Calculated properties

Q: What does r²SCAN give for Ru grain-boundary diffusion in the Σ = 11 (113)[1-10] symmetric tilt GB of FCC Ir (remark: this method missed its lab check)?
A: The Ru–V pair migration energy along [1-10] (Ir sites) is 1.28 eV and the Ru–V pair migration energy along [33-2] (Ir sites) is 2.56 eV.